Simulation summary

According to SevenNet-0 (machine-learned potential), Ca3SO6 (space group Cmcm) (at 2 GPa) has a volume of 16.2 Å³/atom.
According to DFT-PBE, Cu$_{4}$Cd$_{4}$AsP$_{3}$ (space group P$\bar{4}$3m) (lattice parameters set to Cu$_{4}$Zn$_{4}$AsP$_{3}$ values) has a DOS within ~0.4 eV of E$_{F}$ of 0.061 states/eV per atom.
At the GLLB-SC level, a freestanding sheet of GaSnSbS$_{4}$ shows a direction-averaged hole mass m$_{h}$ (harmonic mean) of 0.435 mₑ.
According to HSE06@PBE, SnGeP$_{2}$ (space group R3m) has a theoretical electronic band gap of 0.78 eV.